Relaxed structures from a DFT study of CHOH adsorbed on Mo(321) precovered with 2.4 (Cp) per nm²

They can include metastable forms and reference structures, such as a clean host or a free molecule. Learned potentials proposed many of the starting structures, and made any amorphous part.

A slab (C20H20Mo99), relaxed in rev-vdW-DF2 with the first 45 atoms held:
139
Lattice="13.6343 0 0 -5.9991 12.2436 0 0 0 27.5" pbc="T T F"
Mo 0 0 6
Mo 2.363 1.36 6
Mo 4.727 2.721 6
Mo 7.09 4.081 6
Mo 9.453 5.442 6
Mo -1.818 6.802 6
Mo 0.545 8.162 6
Mo 2.909 9.523 6
Mo 5.272 10.883 6
Mo 9.271 0.291 6.841
Mo 11.635 1.652 6.841
Mo 0.364 3.012 6.841
Mo 2.727 4.373 6.841
Mo 5.09 5.733 6.841
Mo 7.453 7.093 6.841
Mo -3.818 8.454 6.841
Mo -1.454 9.814 6.841
Mo 0.909 11.175 6.841
Mo 4.908 0.583 7.683
Mo 7.272 1.943 7.683
Mo 9.635 3.304 7.683
Mo -1.636 4.664 7.683
Mo 0.727 6.025 7.683
Mo 3.09 7.385 7.683
Mo 5.454 8.745 7.683
Mo 7.817 10.106 7.683
Mo -3.454 11.466 7.683
Mo 0.545 0.875 8.525
Mo 2.909 2.235 8.525
Mo 5.272 3.595 8.525
Mo 7.635 4.956 8.525
Mo 9.998 6.316 8.525
Mo -1.272 7.677 8.525
Mo 1.091 9.037 8.525
Mo 3.454 10.397 8.525
Mo 5.817 11.758 8.525
Mo 9.817 1.166 9.366
Mo 12.18 2.526 9.366
Mo 0.909 3.887 9.366
Mo 3.272 5.247 9.366
Mo 5.636 6.608 9.366
Mo 7.999 7.968 9.366
Mo -3.272 9.328 9.366
Mo -0.909 10.689 9.366
Mo 1.454 12.049 9.366
Mo 3.087 0.122 10.221
Mo 5.461 1.475 10.226
Mo 7.818 2.829 10.225
Mo 10.182 4.197 10.216
Mo -1.093 5.563 10.22
Mo 1.272 6.918 10.23
Mo 3.635 8.276 10.225
Mo 5.996 9.636 10.217
Mo -5.272 11.006 10.205
Mo 8.209 5.845 11.033
Mo 4.014 11.294 11.033
Mo 12.387 0.411 11.065
Mo 1.108 1.779 11.081
Mo 3.483 3.142 11.065
Mo 5.846 4.502 11.066
Mo -3.065 7.217 11.072
Mo -0.718 8.583 11.085
Mo 1.665 9.941 11.073
Mo 7.989 0.677 11.924
Mo 10.362 2.048 11.864
Mo -0.916 3.42 11.894
Mo 1.455 4.784 11.881
Mo 3.796 6.138 11.918
Mo 6.195 7.484 11.862
Mo 8.542 8.855 11.864
Mo -2.747 10.222 11.866
Mo -0.372 11.583 11.886
Mo 6.568 10.484 12.727
Mo 3.686 0.972 12.762
Mo 6.034 2.331 12.773
Mo 8.383 3.712 12.766
Mo 10.739 5.053 12.751
Mo -0.514 6.417 12.784
Mo 1.812 7.783 12.765
Mo 4.22 9.137 12.769
Mo -4.732 11.874 12.79
Mo 1.632 2.658 13.446
Mo 3.975 3.972 13.449
Mo 2.138 10.772 13.447
Mo 6.319 5.345 13.457
Mo 8.702 6.744 13.522
Mo -0.209 9.473 13.457
Mo 4.542 12.172 13.52
Mo 12.872 1.235 13.57
Mo -2.597 8.055 13.566
Mo -0.347 4.27 14.212
Mo 4.436 6.995 14.232
Mo -2.186 11.09 14.197
Mo 8.606 1.509 14.3
Mo 10.915 2.942 14.28
Mo 6.764 8.279 14.315
Mo -4.556 9.752 14.29
Mo 6.142 0.184 14.494
Mo 1.965 5.594 14.462
C 11.756 0.272 15.564
C 9.854 7.092 15.597
C 10.277 0.343 15.795
C 8.371 7.162 15.803
H 6.295 11.603 15.829
C 12.314 1.59 15.918
H 10.388 6.178 15.865
H 4.399 2.15 15.988
C -3.231 8.409 15.958
H 1.47 8.117 16.101
C 5.096 1.35 16.219
H -0.282 1.718 16.237
C 9.99 1.75 16.229
C 8.072 8.567 16.233
H 7.885 6.32 16.306
C 3.039 6.509 16.275
C 1.711 7.07 16.264
H -2.194 8.554 16.273
H 3.826 11.738 16.318
C -1.252 12.199 16.334
C 11.257 2.444 16.414
H 3.978 7.099 16.405
C -4.295 9.264 16.431
H -2.287 11.826 16.446
C 6.492 1.477 16.467
H 7.028 2.425 16.507
C 0.789 6.011 16.494
C 2.917 5.098 16.554
H -0.294 6.119 16.564
H 3.744 4.41 16.708
C 1.53 4.799 16.676
C -0.054 11.486 16.692
C 7.011 0.172 16.762
H 9.16 2.007 16.893
H 1.111 3.825 16.922
H 7.212 8.809 16.873
H 0.018 10.419 16.888
H 11.402 3.29 17.087
H -4.161 10.123 17.089
H 2.028 12.175 17.056

A slab (C20H20Mo99), relaxed in rev-vdW-DF2 with the first 45 atoms held:
139
Lattice="13.6343 0 0 -5.9991 12.2436 0 0 0 27.5" pbc="T T F"
Mo 0 0 6
Mo 2.363 1.36 6
Mo 4.727 2.721 6
Mo 7.09 4.081 6
Mo 9.453 5.442 6
Mo -1.818 6.802 6
Mo 0.545 8.162 6
Mo 2.909 9.523 6
Mo 5.272 10.883 6
Mo 9.271 0.291 6.841
Mo 11.635 1.652 6.841
Mo 0.364 3.012 6.841
Mo 2.727 4.373 6.841
Mo 5.09 5.733 6.841
Mo 7.453 7.093 6.841
Mo -3.818 8.454 6.841
Mo -1.454 9.814 6.841
Mo 0.909 11.175 6.841
Mo 4.908 0.583 7.683
Mo 7.272 1.943 7.683
Mo 9.635 3.304 7.683
Mo -1.636 4.664 7.683
Mo 0.727 6.025 7.683
Mo 3.09 7.385 7.683
Mo 5.454 8.745 7.683
Mo 7.817 10.106 7.683
Mo -3.454 11.466 7.683
Mo 0.545 0.875 8.525
Mo 2.909 2.235 8.525
Mo 5.272 3.595 8.525
Mo 7.635 4.956 8.525
Mo 9.998 6.316 8.525
Mo -1.272 7.677 8.525
Mo 1.091 9.037 8.525
Mo 3.454 10.397 8.525
Mo 5.817 11.758 8.525
Mo 9.817 1.166 9.366
Mo 12.18 2.526 9.366
Mo 0.909 3.887 9.366
Mo 3.272 5.247 9.366
Mo 5.636 6.608 9.366
Mo 7.999 7.968 9.366
Mo -3.272 9.328 9.366
Mo -0.909 10.689 9.366
Mo 1.454 12.049 9.366
Mo 3.087 0.122 10.22
Mo 5.461 1.475 10.226
Mo 7.818 2.829 10.225
Mo 10.182 4.197 10.216
Mo -1.093 5.562 10.22
Mo 1.272 6.918 10.23
Mo 3.635 8.276 10.225
Mo 5.996 9.636 10.217
Mo -5.272 11.006 10.205
Mo 8.209 5.845 11.033
Mo 4.014 11.294 11.033
Mo 12.387 0.411 11.065
Mo 1.108 1.779 11.081
Mo 3.483 3.142 11.064
Mo 5.846 4.502 11.066
Mo -3.065 7.217 11.072
Mo -0.719 8.583 11.085
Mo 1.665 9.941 11.073
Mo 7.989 0.677 11.924
Mo 10.363 2.048 11.864
Mo -0.916 3.42 11.894
Mo 1.455 4.783 11.881
Mo 3.797 6.139 11.918
Mo 6.195 7.484 11.862
Mo 8.542 8.854 11.864
Mo -2.747 10.222 11.866
Mo -0.372 11.582 11.885
Mo 6.568 10.483 12.727
Mo 3.686 0.972 12.761
Mo 6.035 2.331 12.773
Mo 8.383 3.711 12.767
Mo 10.739 5.052 12.751
Mo -0.514 6.417 12.784
Mo 1.812 7.782 12.765
Mo 4.219 9.136 12.769
Mo -4.732 11.874 12.79
Mo 1.632 2.658 13.446
Mo 3.977 3.972 13.448
Mo 2.138 10.771 13.447
Mo 6.32 5.345 13.456
Mo 8.702 6.744 13.522
Mo -0.209 9.472 13.457
Mo 4.542 12.172 13.519
Mo 12.873 1.235 13.57
Mo -2.597 8.055 13.566
Mo -0.346 4.271 14.213
Mo 4.432 7 14.231
Mo -2.186 11.09 14.196
Mo 8.606 1.508 14.3
Mo 10.915 2.941 14.28
Mo 6.763 8.28 14.315
Mo -4.555 9.752 14.29
Mo 6.142 0.184 14.494
Mo 1.969 5.589 14.462
C 11.757 0.274 15.563
C 9.852 7.093 15.598
C 10.278 0.344 15.794
C 8.369 7.163 15.803
H 6.296 11.605 15.828
C 12.314 1.592 15.918
H 10.386 6.178 15.865
H 4.405 2.157 15.987
C -3.232 8.409 15.959
H 1.356 8.062 16.114
C 5.099 1.353 16.218
H -0.282 1.722 16.235
C 9.99 1.75 16.229
C 8.071 8.568 16.233
H 7.882 6.321 16.306
C 3.015 6.544 16.272
C 1.657 7.03 16.27
H -2.195 8.553 16.273
H 3.828 11.738 16.318
C -1.255 12.204 16.333
C 11.256 2.444 16.414
H 3.919 7.188 16.393
C -4.296 9.264 16.432
H -2.291 11.835 16.443
C 6.495 1.475 16.467
H 7.034 2.422 16.508
C 2.974 5.128 16.549
C 0.797 5.919 16.504
H -0.289 5.968 16.598
H 3.84 4.488 16.692
C 1.609 4.752 16.68
C -0.06 11.486 16.692
C 7.008 0.168 16.762
H 9.159 2.006 16.893
H 1.248 3.752 16.914
H 7.211 8.81 16.872
H 0.007 10.419 16.888
H 11.401 3.291 17.088
H -4.162 10.124 17.089
H 2.024 12.167 17.056

A slab (C20H20Mo99), relaxed in rev-vdW-DF2 with the first 45 atoms held:
139
Lattice="13.6343 0 0 -5.9991 12.2436 0 0 0 27.5" pbc="T T F"
Mo 0 0 6
Mo 2.363 1.36 6
Mo 4.727 2.721 6
Mo 7.09 4.081 6
Mo 9.453 5.442 6
Mo -1.818 6.802 6
Mo 0.545 8.162 6
Mo 2.909 9.523 6
Mo 5.272 10.883 6
Mo 9.271 0.291 6.841
Mo 11.635 1.652 6.841
Mo 0.364 3.012 6.841
Mo 2.727 4.373 6.841
Mo 5.09 5.733 6.841
Mo 7.453 7.093 6.841
Mo -3.818 8.454 6.841
Mo -1.454 9.814 6.841
Mo 0.909 11.175 6.841
Mo 4.908 0.583 7.683
Mo 7.272 1.943 7.683
Mo 9.635 3.304 7.683
Mo -1.636 4.664 7.683
Mo 0.727 6.025 7.683
Mo 3.09 7.385 7.683
Mo 5.454 8.745 7.683
Mo 7.817 10.106 7.683
Mo -3.454 11.466 7.683
Mo 0.545 0.875 8.525
Mo 2.909 2.235 8.525
Mo 5.272 3.595 8.525
Mo 7.635 4.956 8.525
Mo 9.998 6.316 8.525
Mo -1.272 7.677 8.525
Mo 1.091 9.037 8.525
Mo 3.454 10.397 8.525
Mo 5.817 11.758 8.525
Mo 9.817 1.166 9.366
Mo 12.18 2.526 9.366
Mo 0.909 3.887 9.366
Mo 3.272 5.247 9.366
Mo 5.636 6.608 9.366
Mo 7.999 7.968 9.366
Mo -3.272 9.328 9.366
Mo -0.909 10.689 9.366
Mo 1.454 12.049 9.366
Mo 3.087 0.122 10.22
Mo 5.461 1.475 10.226
Mo 7.818 2.829 10.225
Mo 10.182 4.197 10.216
Mo -1.093 5.563 10.22
Mo 1.272 6.918 10.23
Mo 3.635 8.276 10.225
Mo 5.996 9.636 10.217
Mo -5.272 11.007 10.205
Mo 8.209 5.845 11.033
Mo 4.014 11.294 11.033
Mo 12.387 0.411 11.065
Mo 1.108 1.779 11.081
Mo 3.483 3.142 11.065
Mo 5.846 4.502 11.066
Mo -3.065 7.217 11.072
Mo -0.719 8.583 11.085
Mo 1.665 9.941 11.073
Mo 7.989 0.677 11.924
Mo 10.362 2.048 11.864
Mo -0.915 3.42 11.893
Mo 1.455 4.784 11.881
Mo 3.797 6.139 11.918
Mo 6.195 7.484 11.862
Mo 8.542 8.855 11.864
Mo -2.747 10.222 11.866
Mo -0.372 11.582 11.885
Mo 6.568 10.483 12.728
Mo 3.686 0.972 12.762
Mo 6.035 2.331 12.773
Mo 8.383 3.712 12.766
Mo 10.739 5.053 12.751
Mo -0.514 6.417 12.784
Mo 1.812 7.782 12.765
Mo 4.219 9.137 12.769
Mo -4.732 11.874 12.79
Mo 1.632 2.657 13.446
Mo 3.977 3.972 13.449
Mo 2.137 10.771 13.447
Mo 6.32 5.345 13.456
Mo 8.702 6.744 13.522
Mo -0.209 9.472 13.457
Mo 4.542 12.172 13.52
Mo 12.872 1.236 13.57
Mo -2.597 8.055 13.566
Mo -0.346 4.271 14.213
Mo 4.433 6.998 14.232
Mo -2.185 11.09 14.196
Mo 8.607 1.507 14.299
Mo 10.915 2.942 14.278
Mo 6.763 8.28 14.315
Mo -4.555 9.752 14.291
Mo 6.142 0.183 14.495
Mo 1.968 5.59 14.462
C 11.755 0.277 15.564
C 9.853 7.092 15.598
C 10.276 0.348 15.794
C 8.369 7.162 15.803
H 6.294 11.608 15.831
C 12.313 1.595 15.919
H 10.386 6.177 15.864
H 4.376 2.129 15.991
C -3.232 8.409 15.958
H 1.391 8.078 16.111
C 5.083 1.337 16.223
H -0.284 1.724 16.237
C 9.989 1.755 16.227
C 8.071 8.566 16.233
H 7.883 6.32 16.306
C 3.023 6.531 16.272
C 1.674 7.041 16.269
H -2.195 8.553 16.273
H 3.826 11.743 16.32
C -1.248 12.182 16.334
C 11.255 2.449 16.413
H 3.938 7.158 16.397
C -4.296 9.263 16.432
H -2.278 11.795 16.45
C 6.476 1.482 16.471
H 7.002 2.436 16.508
C 2.956 5.116 16.549
C 0.794 5.945 16.501
H -0.291 6.013 16.588
H 3.811 4.46 16.695
C 1.584 4.763 16.678
C -0.04 11.483 16.691
C 7.012 0.183 16.763
H 9.156 2.014 16.889
H 1.205 3.771 16.915
H 7.211 8.809 16.873
H 0.045 10.417 16.886
H 11.4 3.296 17.086
H -4.162 10.123 17.089
H 2.032 12.2 17.059

A slab (C20H20Mo99), relaxed in rev-vdW-DF2 with the first 45 atoms held:
139
Lattice="13.6343 0 0 -5.9991 12.2436 0 0 0 27.5" pbc="T T F"
Mo 0 0 6
Mo 2.363 1.36 6
Mo 4.727 2.721 6
Mo 7.09 4.081 6
Mo 9.453 5.442 6
Mo -1.818 6.802 6
Mo 0.545 8.162 6
Mo 2.909 9.523 6
Mo 5.272 10.883 6
Mo 9.271 0.291 6.841
Mo 11.635 1.652 6.841
Mo 0.364 3.012 6.841
Mo 2.727 4.373 6.841
Mo 5.09 5.733 6.841
Mo 7.453 7.093 6.841
Mo -3.818 8.454 6.841
Mo -1.454 9.814 6.841
Mo 0.909 11.175 6.841
Mo 4.908 0.583 7.683
Mo 7.272 1.943 7.683
Mo 9.635 3.304 7.683
Mo -1.636 4.664 7.683
Mo 0.727 6.025 7.683
Mo 3.09 7.385 7.683
Mo 5.454 8.745 7.683
Mo 7.817 10.106 7.683
Mo -3.454 11.466 7.683
Mo 0.545 0.875 8.525
Mo 2.909 2.235 8.525
Mo 5.272 3.595 8.525
Mo 7.635 4.956 8.525
Mo 9.998 6.316 8.525
Mo -1.272 7.677 8.525
Mo 1.091 9.037 8.525
Mo 3.454 10.397 8.525
Mo 5.817 11.758 8.525
Mo 9.817 1.166 9.366
Mo 12.18 2.526 9.366
Mo 0.909 3.887 9.366
Mo 3.272 5.247 9.366
Mo 5.636 6.608 9.366
Mo 7.999 7.968 9.366
Mo -3.272 9.328 9.366
Mo -0.909 10.689 9.366
Mo 1.454 12.049 9.366
Mo 3.093 0.107 10.22
Mo 5.459 1.474 10.214
Mo 7.823 2.849 10.209
Mo 10.182 4.205 10.214
Mo -1.093 5.56 10.245
Mo 1.264 6.904 10.228
Mo 3.633 8.278 10.216
Mo 5.996 9.637 10.214
Mo -5.272 10.992 10.221
Mo 3.473 3.124 11.03
Mo 1.665 9.927 11.028
Mo 12.366 0.411 11.068
Mo 1.12 1.772 11.06
Mo 5.841 4.495 11.068
Mo 8.205 5.862 11.085
Mo -3.058 7.224 11.069
Mo -0.712 8.583 11.079
Mo 4.027 11.301 11.069
Mo 8.002 0.69 11.864
Mo 10.351 2.08 11.884
Mo -0.909 3.395 11.854
Mo 1.471 4.753 11.884
Mo 3.818 6.127 11.864
Mo 6.173 7.505 11.887
Mo 8.55 8.868 11.891
Mo -2.751 10.236 11.912
Mo -0.353 11.569 11.863
Mo 6.029 2.319 12.73
Mo 4.193 9.139 12.746
Mo 3.691 0.971 12.761
Mo 8.351 3.715 12.777
Mo -0.498 6.425 12.832
Mo 1.836 7.809 12.752
Mo 6.575 10.486 12.775
Mo -4.742 11.863 12.763
Mo 10.768 5.048 12.856
Mo 12.878 1.254 13.43
Mo 8.649 6.749 13.449
Mo -0.198 9.459 13.44
Mo 1.612 2.59 13.484
Mo 3.982 4.021 13.525
Mo -2.577 8.047 13.476
Mo 2.161 10.838 13.525
Mo 6.314 5.325 13.585
Mo 4.503 12.149 13.57
Mo 6.729 8.375 14.233
Mo -2.13 11.092 14.224
Mo 6.22 0.129 14.323
Mo 8.552 1.623 14.285
Mo 10.876 2.968 14.287
Mo -0.224 4.098 14.3
Mo 2.077 5.568 14.308
Mo 4.364 7.031 14.28
Mo -4.57 9.683 14.474
C -1.838 6.366 14.919
C 10.882 5.167 15.236
H -2.317 7.33 15.334
C 5.149 4.358 15.601
C -0.541 6.093 15.604
C 3.307 11.193 15.603
H 9.917 5.443 15.695
C 3.666 4.435 15.81
H 0.179 6.896 15.8
C 1.821 11.281 15.803
H 5.683 3.443 15.865
H 3.828 10.275 15.884
C 9.867 0.26 15.963
C -1.873 4.213 16.023
C 5.707 5.67 15.96
H -5.595 12.061 16.034
C 7.538 0.45 16.227
C 3.38 5.848 16.226
C -5.123 11.1 16.219
H 10.907 0.4 16.267
H 3.181 3.603 16.329
H 6.744 5.804 16.275
H 1.331 10.45 16.319
C -3.706 10.859 16.285
H -2.934 11.652 16.344
C 8.815 1.129 16.432
C -0.632 4.889 16.363
C 4.651 6.538 16.426
C 7.846 9.859 16.475
C -3.51 9.477 16.632
H 6.766 9.734 16.601
H 11.341 3.478 16.729
C 8.85 8.864 16.727
H -2.55 9.006 16.825
H 6.682 0.702 16.868
H 2.525 6.104 16.868
H 8.665 7.821 16.973
H 8.96 1.985 17.092
H 0.061 4.578 17.146
H 4.793 7.39 17.093

A slab (C21H22Mo99O), relaxed in rev-vdW-DF2 with the first 45 atoms held:
143
Lattice="13.6343 0 0 -5.9991 12.2436 0 0 0 25" pbc="T T F"
Mo 0 0 6
Mo 2.363 1.36 6
Mo 4.727 2.721 6
Mo 7.09 4.081 6
Mo 9.453 5.442 6
Mo -1.818 6.802 6
Mo 0.545 8.162 6
Mo 2.909 9.523 6
Mo 5.272 10.883 6
Mo 9.271 0.291 6.841
Mo 11.635 1.652 6.841
Mo 0.364 3.012 6.841
Mo 2.727 4.373 6.841
Mo 5.09 5.733 6.841
Mo 7.453 7.093 6.841
Mo -3.818 8.454 6.841
Mo -1.454 9.814 6.841
Mo 0.909 11.175 6.841
Mo 4.908 0.583 7.683
Mo 7.272 1.943 7.683
Mo 9.635 3.304 7.683
Mo -1.636 4.664 7.683
Mo 0.727 6.025 7.683
Mo 3.09 7.385 7.683
Mo 5.454 8.745 7.683
Mo 7.817 10.106 7.683
Mo -3.454 11.466 7.683
Mo 0.545 0.875 8.525
Mo 2.909 2.235 8.525
Mo 5.272 3.595 8.525
Mo 7.635 4.956 8.525
Mo 9.998 6.316 8.525
Mo -1.272 7.677 8.525
Mo 1.091 9.037 8.525
Mo 3.454 10.397 8.525
Mo 5.817 11.758 8.525
Mo 9.817 1.166 9.366
Mo 12.18 2.526 9.366
Mo 0.909 3.887 9.366
Mo 3.272 5.247 9.366
Mo 5.636 6.608 9.366
Mo 7.999 7.968 9.366
Mo -3.272 9.328 9.366
Mo -0.909 10.689 9.366
Mo 1.454 12.049 9.366
Mo 3.089 0.12 10.222
Mo 5.449 1.47 10.232
Mo 7.817 2.833 10.224
Mo 10.183 4.196 10.212
Mo -1.089 5.556 10.181
Mo 1.264 6.919 10.217
Mo 3.64 8.278 10.221
Mo 5.998 9.64 10.224
Mo -5.268 10.995 10.227
Mo 12.383 0.414 11.035
Mo 1.116 1.772 11.068
Mo 3.471 3.132 11.08
Mo 5.852 4.497 11.064
Mo 8.206 5.867 11.068
Mo -3.046 7.216 11.073
Mo -0.705 8.593 11.078
Mo 1.656 9.951 11.071
Mo 4.029 11.309 11.069
Mo 7.971 0.687 11.918
Mo 10.379 2.054 11.86
Mo -0.907 3.433 11.861
Mo 1.458 4.768 11.857
Mo 3.83 6.132 11.877
Mo 6.161 7.489 11.913
Mo 8.542 8.862 11.898
Mo -2.753 10.216 11.93
Mo -0.369 11.583 11.906
Mo 10.738 5.054 12.747
Mo 1.917 7.767 12.746
Mo -4.737 11.867 12.733
Mo 3.658 0.965 12.795
Mo 6.006 2.33 12.774
Mo 8.408 3.675 12.77
Mo -0.505 6.415 12.802
Mo 4.186 9.151 12.762
Mo 6.589 10.506 12.77
Mo 3.99 4.019 13.448
Mo 12.885 1.328 13.523
Mo 6.343 5.31 13.453
Mo 8.688 6.695 13.451
Mo -2.602 8.072 13.513
Mo -0.179 9.427 13.488
Mo 2.14 10.78 13.463
Mo 4.506 12.16 13.455
Mo 1.59 2.619 13.569
Mo 8.647 1.538 14.233
Mo 2.048 5.614 14.188
Mo 6.722 8.319 14.209
Mo -2.225 11.075 14.234
Mo 10.948 2.873 14.328
Mo -0.37 4.317 14.302
Mo 6.139 0.164 14.49
Mo 4.339 6.954 14.468
Mo -4.584 9.657 14.49
C -0.789 7.433 14.659
H -2.221 6.245 15.317
H -0.023 7.993 15.269
C 0.44 1.747 15.576
O -1.89 7.15 15.576
C 12.583 1.775 15.798
H 0.999 0.862 15.866
H 6.044 2.867 16.018
C 0.962 3.069 15.97
H 2.565 8.777 16.107
C 7.365 1.058 16.25
C 6.134 1.805 16.233
C -1.372 3.17 16.246
H 12.121 0.933 16.324
H 1.994 3.224 16.293
C 3.333 8.027 16.278
H 8.382 1.516 16.373
C 3.111 6.609 16.395
C 4.728 8.271 16.422
H 5.173 9.265 16.429
C -3.864 10.91 16.372
H 7.586 11.484 16.434
H -3.366 11.883 16.392
C 5.081 0.908 16.526
C -0.122 3.888 16.454
H -2.175 9.402 16.535
C -3.239 9.624 16.492
C 8.35 10.715 16.451
H 4.03 1.185 16.571
C 4.39 5.992 16.634
H 2.129 6.136 16.566
C 5.38 7.011 16.645
C 9.371 8.648 16.624
C 8.11 9.319 16.622
C 1.049 11.941 16.609
H 9.533 7.582 16.746
H 4.564 4.933 16.806
H 6.437 6.841 16.844
H 1.773 11.151 16.791
C -0.362 11.855 16.767
H 11.393 3.396 16.879
H 7.16 8.876 16.899
H -0.012 4.768 17.09
H -0.907 10.98 17.108

A slab (C21H22Mo99O), relaxed in rev-vdW-DF2 with the first 45 atoms held:
143
Lattice="13.6343 0 0 -5.9991 12.2436 0 0 0 25" pbc="T T F"
Mo 0 0 6
Mo 2.363 1.36 6
Mo 4.727 2.721 6
Mo 7.09 4.081 6
Mo 9.453 5.442 6
Mo -1.818 6.802 6
Mo 0.545 8.162 6
Mo 2.909 9.523 6
Mo 5.272 10.883 6
Mo 9.271 0.291 6.841
Mo 11.635 1.652 6.841
Mo 0.364 3.012 6.841
Mo 2.727 4.373 6.841
Mo 5.09 5.733 6.841
Mo 7.453 7.093 6.841
Mo -3.818 8.454 6.841
Mo -1.454 9.814 6.841
Mo 0.909 11.175 6.841
Mo 4.908 0.583 7.683
Mo 7.272 1.943 7.683
Mo 9.635 3.304 7.683
Mo -1.636 4.664 7.683
Mo 0.727 6.025 7.683
Mo 3.09 7.385 7.683
Mo 5.454 8.745 7.683
Mo 7.817 10.106 7.683
Mo -3.454 11.466 7.683
Mo 0.545 0.875 8.525
Mo 2.909 2.235 8.525
Mo 5.272 3.595 8.525
Mo 7.635 4.956 8.525
Mo 9.998 6.316 8.525
Mo -1.272 7.677 8.525
Mo 1.091 9.037 8.525
Mo 3.454 10.397 8.525
Mo 5.817 11.758 8.525
Mo 9.817 1.166 9.366
Mo 12.18 2.526 9.366
Mo 0.909 3.887 9.366
Mo 3.272 5.247 9.366
Mo 5.636 6.608 9.366
Mo 7.999 7.968 9.366
Mo -3.272 9.328 9.366
Mo -0.909 10.689 9.366
Mo 1.454 12.049 9.366
Mo 3.096 0.115 10.226
Mo 5.451 1.471 10.227
Mo 7.819 2.835 10.214
Mo 10.179 4.202 10.214
Mo -1.093 5.555 10.198
Mo 1.257 6.916 10.221
Mo 3.632 8.277 10.21
Mo 5.995 9.642 10.2
Mo -5.274 11.002 10.215
Mo 1.117 1.77 11.039
Mo 5.842 4.484 11.039
Mo 1.648 9.939 11.043
Mo 12.378 0.416 11.07
Mo 3.485 3.133 11.063
Mo 8.211 5.858 11.071
Mo -3.069 7.212 11.091
Mo -0.716 8.583 11.083
Mo 4.019 11.296 11.068
Mo 8 0.686 11.859
Mo 10.377 2.076 11.891
Mo -0.891 3.427 11.855
Mo 1.45 4.772 11.879
Mo 3.825 6.118 11.867
Mo 6.184 7.493 11.859
Mo 8.531 8.875 11.877
Mo -2.732 10.232 11.879
Mo -0.379 11.566 11.939
Mo 8.375 3.7 12.743
Mo 1.899 7.829 12.734
Mo 4.21 9.139 12.735
Mo 3.672 0.988 12.776
Mo 6.019 2.352 12.76
Mo 10.772 5.061 12.791
Mo -0.493 6.388 12.844
Mo 6.543 10.52 12.781
Mo -4.676 11.882 12.754
Mo 12.864 1.277 13.423
Mo 1.637 2.653 13.507
Mo 3.963 3.995 13.493
Mo 6.323 5.388 13.528
Mo -2.612 8.135 13.503
Mo -0.199 9.402 13.486
Mo 8.657 6.675 13.563
Mo 2.16 10.825 13.552
Mo 4.509 12.12 13.568
Mo 8.581 1.618 14.226
Mo -4.581 9.758 14.2
Mo 6.236 0.117 14.32
Mo 10.976 2.962 14.264
Mo 2.082 5.642 14.27
Mo 4.399 6.96 14.297
Mo 6.724 8.395 14.286
Mo -0.383 4.068 14.419
Mo -2.236 11.073 14.498
C -0.813 7.488 14.646
H -2.223 6.302 15.347
H -0.019 7.995 15.263
C 7.466 5.717 15.597
O -1.941 7.236 15.553
C 3.36 11.237 15.601
C 2.608 3.73 15.71
C 1.321 2.941 15.815
C 5.983 5.813 15.805
C 1.878 11.39 15.829
C 9.987 0.282 15.92
H 3.583 3.236 15.871
H 7.987 4.797 15.87
C 8.041 7.025 15.947
H 3.852 10.306 15.89
H 1.319 1.878 16.069
H 11.034 0.375 16.22
C 7.678 0.6 16.183
C 5.712 7.229 16.224
H -4.712 11.935 16.23
H 5.501 4.984 16.335
H 9.079 7.143 16.268
C -3.689 11.581 16.347
C 8.984 1.223 16.368
C 2.36 5.029 16.375
C 6.993 7.902 16.423
C -3.289 10.204 16.427
H 1.409 10.61 16.442
C 3.472 0.144 16.47
H 3.5 1.228 16.472
C 0.342 3.817 16.479
H -3.955 9.341 16.556
C -1.867 10.17 16.621
C 0.965 5.097 16.677
C -1.4 11.518 16.654
H 6.855 0.965 16.806
H -1.28 9.275 16.797
H 3.121 5.609 16.897
H 4.861 7.497 16.866
H 9.177 2.068 17.03
H -0.414 11.819 16.986
H -0.484 3.452 17.093
H 7.143 8.757 17.082
H 0.49 5.928 17.199
